DFT results

| compound | symmetry | case | functional | remark | result |
|---|---|---|---|---|---|
| gamma-gallium monoselenide | - | holes | PBEsol on HSE06 bands + SOC | - | a-axis drift mobility (300 K) 50 cm²/(V s); c-axis drift mobility (300 K) 280 cm²/(V s) |
| rhombohedral yttrium oxide fluoride | - | holes | PBEsol on HSE06 bands | At their thermal speed the carriers would travel less than 0.5 nm between collisions, so transport in bands, which the calculation assumes, doesn't hold | a-axis drift mobility (300 K) 6.5 cm²/(V s); c-axis drift mobility (300 K) 0.04 cm²/(V s) |
| Ga3AlP4 | P-43m | holes | PBEsol on HSE06 bands + SOC | - | carrier drift mobility (300 K) 200 cm²/(V s); weighted mobility μw at 300 K 210 cm²/(V s); diffusion coefficient D at 300 K 5.2 cm²/s; momentum relaxation time at 300 K 62 fs; relative contribution of the acoustic branches to electrical resistivity (nearest 5%) 30; m*_cond(300 K) 0.55 mₑ |
| hexagonal gallium monotelluride | P6_3/mmc | electron transport | PBEsol on HSE06 bands + SOC | - | carrier drift mobility (300 K) 300 cm²/(V s); weighted mobility μw at 300 K 140 cm²/(V s); diffusion coefficient D at 300 K 7.8 cm²/s; momentum relaxation time at 300 K 47 fs; relative contribution of the acoustic branches to electrical resistivity (nearest 5%) 20; m*_cond(300 K) 0.28 mₑ |
| 1T-platinum disulphide | - | electron transport | PBEsol on HSE06 bands + SOC | The power factor isn't converged with the carriers' mesh of wavevectors | carrier drift mobility (300 K) 510 cm²/(V s); weighted mobility μw at 300 K 840 cm²/(V s); diffusion coefficient D at 300 K 13 cm²/s; momentum relaxation time at 300 K 120 fs; relative contribution of the acoustic branches to electrical resistivity (nearest 5%) 40; m*_cond(300 K) 0.41 mₑ |
| beta-GaS | P63/mmc | holes | PBEsol on HSE06 bands | - | carrier drift mobility (300 K) 62 cm²/(V s); weighted mobility μw at 300 K 75 cm²/(V s); diffusion coefficient D at 300 K 1.6 cm²/s; momentum relaxation time at 300 K 20 fs; relative contribution of the acoustic branches to electrical resistivity (nearest 5%) 5; m*_cond(300 K) 0.56 mₑ |
| scheelite strontium tungsten oxide | I4_1/a | holes | PBEsol on HSE06 bands + SOC | The power factor isn't converged with the carriers' mesh of wavevectors; At their thermal speed the carriers would travel less than 0.5 nm between collisions, so transport in bands, which the calculation assumes, doesn't hold | carrier drift mobility (300 K) 2.2 cm²/(V s); weighted mobility μw at 300 K 16 cm²/(V s); diffusion coefficient D at 300 K 0.057 cm²/s; momentum relaxation time at 300 K 4.7 fs; relative contribution of the acoustic branches to electrical resistivity (nearest 5%) 0.00; m*_cond(300 K) 3.7 mₑ |
| wurtzite GaP | P63mc | electrons | PBEsol on HSE06 bands | The mobility isn't shown to be converged with the carriers' mesh of wavevectors; Its two meshes differ by a factor of 1.5 or more, so the mobility and what follows from it may be far off | carrier drift mobility (300 K) 260 cm²/(V s); weighted mobility μw at 300 K 220 cm²/(V s); diffusion coefficient D at 300 K 6.7 cm²/s; momentum relaxation time at 300 K 46 fs; m*_cond(300 K) 0.30 mₑ; DOS effective mass including valley degeneracy at 300 K 0.88 mₑ |